Crystal; Symmetry; Theory; Reflectivity for light of wavelength 450 nm [%]; Reflectivity for light of wavelength 550 nm [%]; Reflectivity for light of wavelength 633 nm [%]; Reflectivity for light of wavelength 650 nm [%]
Cu1 Se6 Te2 Tl3; C2/m, monoclinic; r2SCAN+rVV10; 60; 58; 59; 60
Au1 Si1 Y1; P6₃/mmc, hexagonal; r2SCAN meta-GGA; 33; 46; 57; 58
Ba2 Ge1 Pd3 Sn4; P4̄m2, tetragonal; r2SCAN meta-GGA; 41; 52; 61; 63
CaCuIn4; Cmcm; r2SCAN meta-GGA; 71; 72; 74; 74
Ta6NbMo2; C2/m; r2SCAN meta-GGA; 52; 52; 54; 55
Sb2 Sn1 Sr1; I4/mcm, tetragonal; r2SCAN+rVV10; 47; 49; 48; 47
Ag1 Ga4; Imma, orthorhombic; r2SCAN meta-GGA; 82; 83; 84; 85
As2 Bi1 Pd4; P4₂/mnm, tetragonal; r2SCAN meta-GGA; 50; 58; 61; 62
Ba2Pd6InAl; C2/m; r2SCAN meta-GGA; 54; 53; 51; 50
Cd3 Er1; Cmcm, orthorhombic; r2SCAN meta-GGA; 54; 59; 61; 62
Nb5PdPt4; P4/mmm; r2SCAN meta-GGA; 55; 63; 65; 65
Ca3LaSe4; Cmmm; r2SCAN+rVV10; 15; 11; 8; 8
ordered Mg₀.₅Zn₂.₅Zr₂; P4/mmm, tetragonal; r2SCAN meta-GGA; 56; 55; 56; 56
Mg2 Pd1 Pt1; I4/mmm, tetragonal; r2SCAN meta-GGA; 55; 65; 69; 70
Au4 La1 Sc1; P4/mmm, tetragonal; r2SCAN meta-GGA; 49; 44; 48; 51
Au5 In1 K3; Imma, orthorhombic; r2SCAN meta-GGA; 54; 53; 54; 53